{"formula": "monoclinic Ba8Ti6O19(O2)", "sg": "Pm", "xc": "r2SCAN+U+rVV10", "formation energy [eV per atom]": -3.3}